Computed values

With HSE03, we obtain for Ni<sub>10</sub>Mg<sub>2</sub>As<sub>3</sub>P (space group C2) (remark: doubtful: it includes the strain energy of another functional's geometry) a ΔE<sub>mix</sub> vs. Immm MgNi<sub>5</sub>P<sub>2</sub> and Immm MgNi<sub>5</sub>As<sub>2</sub> of 2.749 meV/atom.